| formula | space group | method | remark | ω_max(Γ) [cm^-1] |
|---|---|---|---|---|
| InAlO3 | R3c | PBEsol | without LO-TO splitting | 676 |